{"formula": "In2Al2AsSb3", "sg": "Amm2", "xc": "HSE06", "calculated band gap [eV]": 0.56}
{"formula": "Al2SeS", "sg": "P63mc", "case": "sheet, 3 layers", "xc": "PBE+D3", "calculated band gap [eV]": 1.50}
{"formula": "Al3GaP2N2", "sg": "Cmc21", "xc": "r2SCAN", "calculated band gap [eV]": 0.57}
{"formula": "SnSi5", "sg": "P3m1", "case": "(11-20) facet, 6.0 Å film, hydrogen-capped", "xc": "PBE", "calculated band gap [eV]": 1.48}
{"formula": "CdO", "sg": "Fm-3m", "case": "(110) surface, 6.8 Å film", "xc": "PBE", "calculated band gap [eV]": 0.00, "experimental value": "bulk CdO (Fm-3m): optical gap 2.1 eV (mostly optical data, may exceed electronic gap)"}
{"formula": "SnCdSSe", "sg": "R3m", "case": "freestanding sheet, 2 layers", "xc": "HSE06@PBE", "calculated band gap [eV]": 1.20}
{"formula": "Ge4S3Se5", "sg": "C2", "case": "(1 0 0) facet, 5.1 Å film", "xc": "PBE0@PBE", "calculated band gap [eV]": 2.99}
{"formula": "AgI-IV", "xc": "HSE06", "calculated band gap [eV]": 2.26, "experimental value": "AgI (phase not stated): band gap 2.8 eV (direct)"}